At the scalar-relativistic r2SCAN level, an isolated system of one neutral aluminum atom and one neutral rubidium atom (unrestricted formalism, lowest electronic state obtained) shows an expectation value of the total spin-squared operator S² at r = 1.8 Å of 2.05, an expectation value of the total spin-squared operator S² at r = 2 Å of 2.05, an expectation value of the total spin-squared operator S² at r = 2.2 Å of 2.04, an expectation value of the total spin-squared operator S² at r = 2.4 Å of 2.04, an expectation value of the total spin-squared operator S² at r = 2.6 Å of 2.02 and an expectation value of the total spin-squared operator S² at r = 2.8 Å of 2.02.

According to scalar-relativistic r2SCAN, an isolated system of one neutral arsenic atom and one neutral antimony atom (unrestricted formalism, lowest electronic state obtained) has an expectation value of the total spin-squared operator S² at r = 0.3 Å of 0.00, an expectation value of the total spin-squared operator S² at r = 0.35 Å of 0.00, an expectation value of the total spin-squared operator S² at r = 0.4 Å of 2.00, an expectation value of the total spin-squared operator S² at r = 0.45 Å of 6.00, an expectation value of the total spin-squared operator S² at r = 0.5 Å of 1.02 and an expectation value of the total spin-squared operator S² at r = 0.6 Å of 2.01.